Simulation summary

dititanium nitride (P4_2/mnm, No. 136), anti-rutile-type structure, in shear on (010) along [001], other stresses relaxed by r2SCAN meta-GGA => shortest interatomic distance d(Ti–N) at the highest stress for pairs that were neighbours before straining 1.99 Å, length of the longest original Ti–N bond at the stress maximum 2.17 Å